DFT results

triclinic Al₆PAsSb₄ in P1, #1, Pb(Al) center (site 6 of 6), 1 in every 24 substituted; r2SCAN meta-GGA (remark: doubtful); substitutional energy 1.6 eV
monoclinic GeSi₂ in P2₁/m, #11; DFT (PBEsol); volume 21 Å^3/atom
RbTlS in P3m1; HSE06 hybrid DFT; volume 35 Å^3/atom
tetragonal Pt₈Ti in I4/mmm, #139, (100) facet, 12.4-Å-thick slab; PET-OMAD-S (machine-learned potential); surface energy γ 2.4 J/m²
CoCu3Ni in Cm; r2SCAN meta-GGA; volume 11 Å^3/atom
Ta5Fe in P4/mmm, (110) surface, 9.0 Å film; r2SCAN meta-GGA; calculated band gap E_g 0.0 eV
tetragonal Zn₃NiZr₄ in P4/mmm, #123, (110) facet, 9.2-Å-thick slab; r2SCAN meta-GGA; work function φ 4.0 eV
orthorhombic VCu₂Se₂S₂ in Cmm2, #35; r2SCAN+D3(BJ); volume 22 Å^3/atom
Hf5CrN6 in P2/m, neutral N interstitial, 24-atom cell, from the pure elements; r2SCAN meta-GGA (remark: doubtful); formation energy 2.0 eV
monoclinic Ga₂InTeSe₂ in Cm, #8, sheet, 1L nanosheet; rev-vdW-DF2; formation energy -0.4 eV atom⁻¹
cubic perovskite rubidium magnesium chloride; HSE06 hybrid DFT; calculated largest gap near E_F 5.709 eV; calculated energy gap between occupied and unoccupied states 5.709 eV
tetragonal Ru₂Ti₃ in P4/mmm, #123, (101) facet, 11.9-Å-thick slab; HSE06 hybrid DFT (remark: doubtful: it includes the strain energy of another functional's geometry); surface energy γ 2.9 J/m²
brownmillerite dicalcium aluminate, Cu(Ca) center, 1 in every 8 substituted; SevenNet-l3i5 (machine-learned potential); substitutional energy 6.0 eV
tetragonal Ru₂ScP₂ in I4/mmm, #139, (100) facet, 6.0-Å-thick slab; DFT-LDA; work function φ 4.8 eV
tetragonal AlTlCu₂Se₄ in I-42m, #121, Mn(Cu) center, 1 in every 8 substituted; HSE06 hybrid DFT (remark: doubtful: the moment doesn't fit the electron count, so bands are partly filled on this k-mesh); calculated largest gap near E_F 0.593 eV; calculated energy gap between occupied and unoccupied states 0.000 eV; M_tot per cell 5.25 Bohr magnetons; maximum local spin moment 4.465 Bohr magnetons
cubic ZrBa₆S₈ in Fm-3m, #225, V(Ba)⁰ center, 30-atom supercell; AM05 (remark: doubtful: the moment doesn't fit the electron count, so bands are partly filled on this k-mesh); M_tot per cell 1.762 Bohr magnetons; maximum local spin moment 0.218 Bohr magnetons
trigonal Al₆Zn₃La₂ in P31m, #157, Lu(La) center, 1 in every 6 substituted; r2SCAN meta-GGA; electronic density of states near the Fermi level (within about 0.4 eV) 0.261 states/eV per atom
hexagonal Mn₃BaAs₃ in P6₃/m, #176; MACE-MPA-0 (machine-learned potential); lowest optical phonon frequency at Γ (imaginary shown as negative) 66.41 cm^-1
AuAgSb in F-43m, (110) surface, 9.1 Å film; HSE06 hybrid DFT (remark: doubtful); electronic density of states near the Fermi level (within about 0.2 eV) 0.310 states/eV per atom
trigonal SnMg₄SiO₈ in P3m1, #156; r2SCAN meta-GGA; a 6.024 Å; c lattice constant 5.016 Å
tetragonal Ga₃PdIr₂ in P4/mmm, #123, (110) facet, 10.3-Å-thick slab; HISS (remark: doubtful: it includes the strain energy of another functional's geometry); surface energy γ 1.7 J/m²
Cu₄Mn₃Ge₂, (10-10) film, approximately 12 Å thick, indexed in the ordered unit cell, with Au on the outermost Cu sites; HSE06 hybrid DFT; net magnetic moment μ 1.3 μB/atom
hexagonal AuIr₂La₃Mg₃ in P-62m, #189, (10-10) facet, 6.5-Å-thick slab; DFT (PBEsol); work function φ 2.8 eV
tetragonal PdCoFeMn in P4mm, #99, (110) facet, 7.7-Å-thick slab; PET-OMat-S (machine-learned potential); surface energy γ 1.8 J/m²
hexagonal CoNbP in P-62m, #189, (10-10) facet, 10.4-Å-thick slab; r2SCAN meta-GGA; surface energy γ 2.7 J/m²
monoclinic Hf₄SSe₃Te₄ in Pm, #6, Lu(Hf) center (site 3 of 4), 1 in every 8 substituted; HSE06+D3(BJ); calculated energy gap between occupied and unoccupied states 0.000 eV
MgZr3N in Pmmm, S substituting for N, 1 in 6; DFT (PBEsol); substitutional energy 1.5 eV
ZrTa2NbN4 in P4mm; DFT (PBEsol); c33 602.8 GPa; c44 93.27 GPa; ν_H 0.299; longitudinal wave velocity of the polycrystalline aggregate 6.740 km/s; transverse elastic wave velocity in the polycrystal 3.610 km/s; Θ_D (elastic) 543.3 K
Mo3Sb in Pm-3n; SevenNet-0 (machine-learned potential); formation energy 0.0 eV atom⁻¹
Au2Cu3In in P-62m, (10-10) surface, 12.7 Å film; DFT (PBEsol) (remark: doubtful: the cells may differ in a second way, such as a distortion that only some of them made, so their differences needn't come from the stated change); electronic density of states near the Fermi level (within about 0.2 eV) 0.324 states/eV per atom
triclinic Nb₂Li₆PO₆ in P1, #1, middle pair; HSE06 hybrid DFT (remark: doubtful: the moment doesn't fit the electron count, so bands are partly filled on this k-mesh); calculated largest gap near E_F 0.763 eV; calculated energy gap between occupied and unoccupied states 0.000 eV; M_tot per cell 1 Bohr magnetons; maximum local spin moment 0.170 Bohr magnetons
orthorhombic Al₁₃Mg₃ in Amm2, #38, Al(Mg)⁰ center (next to 11 Al and 1 Mg), 32-atom cell, Mg-rich growth conditions; PET-OMat-S (machine-learned potential); formation energy 0.0 eV